DFT results

According to HISS, an unbroken Si–Si bond near the interface of SiO₂ with relaxed Si₀.₅Ge₀.₅(001) (0.7 Å into the Si0.5Ge0.5 from interface 2, total charge 0, reaction: Si-Si + HF → Si-F + H-Si) (remark: one path at one site in one model; not checked against measurements) has an ETS − EIS of 1.80 eV, a back-reaction barrier, Eb,rev of 1.94 eV and a reaction energy, ΔE of -0.14 eV.